{"compound": "RbNaPdF6", "space_group": "P312", "method": "r2SCAN shifted to the HSE06 gap", "static index of refraction (electronic only)": 1.51, "electronic contribution to the dielectric constant": 2.28, "refractive index at 589 nm": 1.53, "birefringence Δn at long wavelengths": 0.010, "birefringence at 589 nm": 0.011, "V_d": 34}
{"compound": "1T-TaTe2", "space_group": "P-3m1", "method": "r2SCAN+rVV10", "DOS at the Fermi level (SOC included) [per eV per atom]": 0.60}